Simulation summary

InVF4 [#15]; r²SCAN+U; m* of holes at 7° from the c-axis 0.59 m_0; b-axis hole mass mh,b 1.9 m_0; hole effective mass at 7° from the a* axis 4.5 m_0
SrMoN3 [#1]; r2SCAN; hole effective mass at 19° from the a* axis 1.1 m_0; effective hole mass 6° away from the [1−1−1] direction 1.5 m_0; effective hole mass 3° away from the [01−1] direction 34 m_0
KNaTeCl6 [#149]; r²SCAN+rVV10; hole eff. mass (ab plane) 10 m_0; hole effective mass along the c axis 3.3 m_0
phenakite (beryllium silicate); r2SCAN; hole eff. mass (ab plane) 3.4 m_0; hole effective mass along the c axis 4.4 m_0
KGa(SO4)2 [C2/m]; r2SCAN; b-axis hole mass mh,b 1.8 m_0; effective hole mass 2° away from the [10−1] direction 3.5 m_0; hole effective mass along [101] 16 m_0
Ba2Ca2Bi3 [#12]; r²SCAN+rVV10; b-axis hole mass mh,b 0.35 m_0; hole effective mass along the a axis 1.9 m_0
LiCo2O4 [#15]; r²SCAN+U; m* of holes at 16° from the c-axis 2.5 m_0; b-axis hole mass mh,b 2.7 m_0; hole effective mass at 16° from the a* axis 7.3 m_0
C18H12Br2S4 [#14]; r²SCAN+rVV10; hole effective mass along the a axis 1.6 m_0; b-axis hole mass mh,b 2.0 m_0
Mg3TeSe2 [Cc]; r²SCAN+rVV10; effective hole mass along the ab-plane normal 0.60 m_0; hole effective mass along the a axis 2.3 m_0; b-axis hole mass mh,b 9.7 m_0
copper magnesium tin selenide [#121]; r2SCAN; hole eff. mass (ab plane) 0.73 m_0; hole effective mass along the c axis 0.87 m_0
AgMnAuO4 [#74]; r²SCAN+U; b-axis hole mass mh,b 0.71 m_0; hole effective mass along the c axis 3.4 m_0; hole effective mass along the a axis 6.6 m_0
AgCuV2O6 [#15]; r2SCAN; b-axis hole mass mh,b 9.0 m_0; hole effective mass at 16° from the a* axis 11 m_0; m* of holes at 16° from the c-axis 24 m_0
KLiSe [#129]; r2SCAN; hole eff. mass (ab plane) 0.94 m_0
Rb2AuHCl6 [#139]; r²SCAN+rVV10; hole eff. mass (ab plane) 11 m_0; hole effective mass along the c axis 0.37 m_0
Sb3AsSe6 [#11]; r²SCAN+rVV10; b-axis hole mass mh,b 0.26 m_0; m* of holes at 4° from the a-axis 0.52 m_0; hole mass 4° off the ab-plane normal 3.0 m_0
CaLaTiO4 [#39]; r²SCAN+U; b-axis hole mass mh,b 2.7 m_0; hole effective mass along the c axis 4.9 m_0; hole effective mass along the a axis 13 m_0